First-principles data

According to DFT-PBEsol, Ta3V5 [P4/mmm] has an E_f of 0.03 eV/atom. At the PET-OMat-S (machine-learned potential) level, Mn7Pb [Fm-3m] shows an E_f of 0.36 eV/atom. At the DFT-PBEsol level, MnNi15 [Pm-3m] shows an E_f of 0.08 eV/atom. According to DFT-PBEsol, Mg6TiO8 [Fm-3m] has an E_f of -2.88 eV/atom. At the DFT-HSE06 level, CoNi3Pt2Si6 [P4mm] (remark: doubtful: it includes the strain energy of another functional's geometry) shows an E_f of -0.50 eV/atom. At the WC level, Fe2InSe2 [I4/mmm] (remark: doubtful: it includes the strain energy of another functional's geometry) shows an E_f of -0.16 eV/atom. According to DFT-r2SCAN, SbGaF6 [R-3] has an E_f of -2.63 eV/atom. At the DFT-PBEsol level, Cs2I6Mn [Fm-3m] shows an E_f of -1.08 eV/atom. According to PET-MAD-S 1.6 (machine-learned potential), CdHg2MgSe4 [P4mm] has an E_f of -0.57 eV/atom. According to DFT-PBEsol, Au8Mg3 [C2/m] has an E_f of -0.43 eV/atom. At the DFT-r2SCAN level, Li2RbTe2Tl [P4mm] shows an E_f of -1.00 eV/atom. At the r2SCAN-L level, Ni6PdSi4 [P3m1] (remark: doubtful: it includes the strain energy of another functional's geometry) shows an E_f of -0.32 eV/atom. At the DFT (LDA) level, ClMoO3Rb [P21/m] (remark: doubtful: it includes the strain energy of another functional's geometry) shows an E_f of -2.03 eV/atom. According to r2SCAN+D3(BJ), BrI [P63/mmc] has an E_f of 0.11 eV/atom. In experiments on BrI (Cmc21), the formation enthalpy is -10.5 kJ/mol (298 K). At the DFT-r2SCAN level, Cu3S5SeY3 [P31m] shows an E_f of -1.60 eV/atom. At the rev-vdW-DF2 level, SeTeW [P1] shows an E_f of -0.25 eV/atom.